Formula & Case & Method & Remark & Impurity segregation energy at its preferred segregation site, relative to its preferred site in bulk tungsten (negative if bound) [eV] \\
\hline
Al at the Σ3 (111)[1-10] STGB in bcc W & 1.44 solute atoms per nm² & PBEsol & the same calculation in r2SCAN missed its lab check & -0.31 \\